First-principles data

We ran r²SCAN+rVV10 on Ir1 Sb2 Y6 (P-62m, No. 189) and found that its plasma energy is 1.92 eV, its root mean square (RMS) electron velocity on the Fermi surface is 3.00 ×10⁵ m/s, its product of resistivity and mean free path is 42.7 ×10⁻¹⁶ Ω m², its min. plasma freq. is 1.44 eV, its Drude plasma energy (maximum over directions) is 2.63 eV and its ρ_0λ along the best axis is 24.9 ×10⁻¹⁶ Ω m².
We ran r²SCAN on Fe1 Mn3 Si4 (R3, No. 146) and found that its plasma energy is 1.89 eV, its root mean square (RMS) electron velocity on the Fermi surface is 2.39 ×10⁵ m/s, its product of resistivity and mean free path is 35.3 ×10⁻¹⁶ Ω m², its min. plasma freq. is 1.88 eV, its Drude plasma energy (maximum over directions) is 1.91 eV and its ρ_0λ along the best axis is 32.9 ×10⁻¹⁶ Ω m².